Computed values

Task: estimate the r2SCAN + T-matrix and Boltzmann transport result for Hf on B's site in cubic BAs [F-43m] (charge +1, Hf relaxed off the site, no free-carrier scattering) (remark: this method missed its lab check on dopants that give free carriers).
Answer: lattice contribution to the thermal conductivity at 300 K with 1 × 10¹⁷ defects per cm³ 1400 W/m-K, κ_lat(300 K) at a defect concentration of 1×10¹⁸ cm⁻³ 1050 W/m-K, lattice thermal conductivity at 300 K for a defect concentration of 1 × 10¹⁹ cm⁻³ 353 W/m-K and phonon thermal conductivity at 300 K and a defect density of 1 × 10²⁰ cm⁻³ 82.7 W/m-K

Q: What does HSE06 ΔSCF give for an O atom (bonded to 2 In at 2.09 to 2.10 Å and 1 Hf at 2.16 Å; 4.0 Å from the defect's centre; 1.4 Å into the amorphous In2O3 from the interface) at an O vacancy with added 2 F (charge 0; 0.8 Å into the amorphous In2O3 from the interface) in a stack of amorphous In2O3 with an amorphous HfO2 overlayer (remark: atoms' shifts narrowly missed their lab check; one small model of the interface)?
A: The O 1s core-electron binding energy shift (ΔCEBE), zeroed at the interior average of the amorphous In2O3 film without the defect is -0.04 eV.

Q: What does LAK on r2SCAN geometries give for an O atom (bonded to 4 In; to 3 In without the defect; 2.67 Å from the defect) at an O vacancy holding one H (charge +1; as H on metal; the missing O was bonded to 4 In; nearest metals In at 2.0 Å, In at 2.1 Å, In at 2.2 Å, In at 2.8 Å and In at 3.7 Å) in amorphous mixed oxide of indium, gallium and zinc in the atomic proportions 4:1:1 (remark: such values missed their lab check; a learned potential made the glass)?
A: The ¹⁷O quadrupole coupling constant (C_Q) is -2.57 MHz.

Q: What does RPBE//rev-vdW-DF2 give for the surface step NbCl* + H* → Nb* + HCl* over Si-terminated NbSi2(10-12) (remark: this method puts whole depositions too far uphill; the surface itself rearranges)?
A: The ΔrE for separately adsorbed species is 2.38 eV.

Task: estimate the HISS result for V_O in amorphous Ga-Zn-O (Ga:Zn = 1:5 at. ratio) (mean over samples, Fermi level at the conduction band minimum, against ½O2) (remark: a learned potential made the glass; not checked against measurements).
Answer: E_f + Em (lowest formation energy, long-range migration barrier), q = +2 5.42 eV

Q: What does DD-PBE0 on HSE06 geometries give for a Si monovacancy in 4H-silicon carbide [P6_3mc, no. 186] (4H polytype, charge -1, spin 3/2, on the hexagonal site of Si, about C3v symmetry, nucleus: C with 4 Si at 1.88 to 1.91 Å, 2.96 Å from the atom with the most spin, mean of 3 alike)?
A: The isotropic ¹³C hyperfine coupling constant is 5.05 MHz, the b(¹³C) (where A∥ = a + 2b) is 1.17 MHz and the integrated spin magnetization in the atom's Voronoi volume is 0.031 electrons.

Q: What does HISS give for Pt on the Ga site in β-gallium oxide [C2/m, no. 12] (on the Ga site with 6 O neighbours at a mean 2.00 Å, net spin 1 μB at charge 0 and 0 μB at charge -1)?
A: The mass-weighted displacement ΔQ between charge states 0 and -1 is 2.87 amu^½ Å and the peak atomic displacement for the 0/-1 charge-state pair is 0.45 Å.

Task: estimate the r²SCAN result for wz-Al0.75Sc0.25N with a cation-site In concentration of 16.7% (stress-free, one quasi-random Al28Sc12In8N48 cell, uniform polarization reversal through the layered hexagonal structure) (remark: not checked against measurements).
Answer: ΔEsw (switching barrier) 185.8 meV per formula unit, end-point energy difference of the switching path (final minus initial) at fixed dopant arrangement 2.9 meV per formula unit and spontaneous polarisation along c, taken as half the switched charge 116.0 μC/cm²

Q: What does PBEsol on r2SCAN geometries give for the γ-line for a rigid shift of 1/2[1-10] on the (111) plane of indium phosphide [F-43m, no. 216] (in the shuffle set) (remark: not checked against measurements)?
A: The unstable stacking fault energy γ_usf with relaxation only normal to the slip plane is 899 mJ/m².

Q: What does RPBE on rescaled r2SCAN geometries give for H bound to the N vacancy in titanium nitride [Fm-3m, no. 225] (H next to 6 Ti, including the vacancy's formation, H taken from H2 gas, removed N referred to the pure element) (remark: not checked against measurements)?
A: The energy of solution ΔE_sol (ZPE not included) is 1.91 eV and the impurity solution energy after r2SCAN zero-point correction is 1.93 eV.

Task: estimate the r2SCAN on r2SCAN+rVV10 geometries result for a C atom (in C5O5W; bonded to O and W; one of 5 alike) of reacted W(CO)6 (split into C5O5W (on Si) and CO (on Si)) on pristine p(2×2)-reconstructed Si(100) with buckled dimers (coverage 0.85 per nm²) (remark: other products may be lower).
Answer: ground-state Bader charge of C 0.84 e and initial-state C 1s CLS range over like atoms (max − min) 0.51 eV

Task: estimate the r2SCAN-D4//ωB97X-D3(BJ) result for the gas-phase dissociative electron attachment e⁻ + C2H3F → CH2=CF⁻ + H (parent molecule: fluoroethylene) (remark: not checked against measurements).
Answer: thermochemical onset at 0 K 3.27 eV

Task: estimate the HSE result for an O vacancy in a TiN(111)/orthorhombic Hf0.5Zr0.5O2/TiN(111) stack with 5.6 extra O atoms per nm² (8.8 Å from the electrode's outer plane at interface 2, in the orthorhombic Hf0.5Zr0.5O2, at a site bonded to 1 Hf + 2 Zr, 6.3×10¹³ per cm²) (remark: one site in one model; includes a false magnetism of the electrode).
Answer: equilibrium defect charge state at the electrode's Fermi level 0.00 e, Bader electrons gained by the electrode from the defect 0.00 and smallest hafnium–zirconium distance spanning the vacancy 3.47 Å

Task: estimate the HSE result for wurtzite Zn0.67Mg0.33O doped with Zr (4.17% of cation sites), charge-compensated by cation vacancies (4.17% of cation sites) (stress-free, one quasi-random Zn28Mg16Zr2O48 cell) (remark: not checked against measurements).
Answer: electromechanical coupling coefficient k_t² 13.7 %

Task: estimate the ωB97X-D3(BJ) result for gaseous MgH(NMe2) (name: (dimethylamido)hydridomagnesium).
Answer: Mg Hirshfeld charge 0.61 e, Hirshfeld atomic charge of the terminal H on the Mg centre -0.24 e and Hirshfeld (stockholder) charge on the dimethylamido moiety -0.37 e

Task: estimate the r²SCAN result for an In atom (bonded to 6 O; 2.78 Å from the defect) at interstitial H (charge +1; as a hydroxyl; nearest metals Zn at 2.3 Å, Zn at 2.6 Å, Zn at 2.7 Å, In at 2.8 Å and In at 2.8 Å) in amorphous mixed oxide of indium, gallium and zinc in the atomic proportions 4:2:3 (remark: not checked against measurements; a learned potential made the glass; without the cell's charged background, about 0.2 eV higher per unit of positive charge; with the core hole its sign may differ).
Answer: initial-state ΔBE(In 1s) vs. the In mean in the defect-free film 0.21 eV and In 1s BE shift (initial state only, same atom, defective minus pristine) 0.38 eV

Task: estimate the r2SCAN+rVV10//rev-vdW-DF2 result for the reaction Mo((CH3)3CNH)(NH)* → Mo((CH3)3CNH)N* + H* on Mo/N-terminated β-Mo2N(001) (remark: this method puts whole depositions too far uphill).
Answer: ΔrE for separately adsorbed species 0.21 eV

Task: estimate the HSE06 on r2SCAN+rVV10 geometries result for a 4-layer stack of H-MoTe2 in AbA CaC AcA CaC stacking (sites lettered from the bottom, anions in capitals) (remark: not checked against measurements).
Answer: absolute Γ-point VBM position (referenced to the vacuum above) -5.136 eV, fraction of the VBM probability density in layer 1 from the bottom 10 %, fraction of the VBM probability density in layer 2 from the bottom 40 %, fraction of the VBM probability density in layer 3 from the bottom 40 %, fraction of the VBM probability density in layer 4 from the bottom 9 % and energy of the conduction band bottom at 0.60 of the Γ-to-K line with the top-side vacuum level set to zero -3.814 eV

Task: estimate the rev-vdW-DF2 result for the band of the Si-O stretch of OH bonded to Si (mixed with the motion of the slab's own bonds; the lower in wavenumber of 2 such; one mode per cell) at the reacting site after the step O-H* + Mo(NtBu)2(NMe2)2 → O-Mo(NtBu)2(NMe2)* + HNMe2 on α-cristobalite SiO2(101) surface with 4.9 single silanol groups per nm² (1.6 nm² cell) (remark: not checked against measurements; the product may have lower forms).
Answer: surface-normal component of the infrared intensity per cell 19 km/mol

Task: estimate the r²SCAN result for an O atom (bonded to 3 In and 1 Zn; 3.46 Å from the defect) at an O vacancy (charge 0; the missing O was bonded to 2 In and 1 Zn; nearest metals In at 1.8 Å, Zn at 2.2 Å, In at 2.5 Å, Ga at 3.3 Å and In at 3.6 Å) in low-density amorphous InGaZnO4 (4.75 g/cm³) (remark: not checked against measurements; a learned potential made the glass; includes a lasting rearrangement of the glass; with the core hole its sign may differ).
Answer: initial-state ΔBE(O 1s) vs. the O mean in the defect-free film 0.79 eV and O 1s BE shift (initial state only, same atom, defective minus pristine) -0.01 eV

Task: estimate the r²SCAN result for Si on the Hf site paired with Si on the Hf site in o-hafnium oxide [Pca2_1, no. 29] (charge 0, C1 symmetry, local vibrational mode: the 2nd highest of 2 found about its light atoms, mostly of atoms other than the defect's Si and Si) (remark: its lab check passed, but had no case like this; less sure, as it changed much in a smaller cell; may lie within the host's longitudinal optical band).
Answer: Δω_harm (²⁸Si → ³⁰Si, both defect Si atoms) -0.6 cm⁻¹

Task: estimate the r²SCAN result for substitutional Ti on Sc sites at the Σ5 (310)[001] STGB in L1₂ Al3Sc (0.95 solute atoms per nm²) (remark: not checked against measurements).
Answer: segregation energy at the most favourable site relative to the corresponding bulk Al3Sc site, negative if bound -0.25 eV

Task: estimate the CCSD(T)//PBE0-D3(BJ) result for the gas-phase reaction Rh(iPr-amd)(CO)2 → Rh(CO)2 + iPr-amd (iPr-amd: N,N'-diisopropylacetamidinato) (remark: not checked against measurements).
Answer: bond-breaking enthalpy at 298 K 412.5 kJ/mol

Task: estimate the rev-vdW-DF2 result for the reaction H2* → 2 H* on Si-terminated C54-TiSi2(111) precovered with 8.8 Si per nm² (1.36 nm² cell) (remark: DFT didn't follow the whole path).
Answer: H···H distance in the TS, breaking bond 0.79 Å, imaginary frequency of the transition state (magnitude, rigid slab) 454 cm⁻¹, q_ads(TS), net Bader charge -0.09 e and zero-point energy correction to the forward activation energy 0.04 eV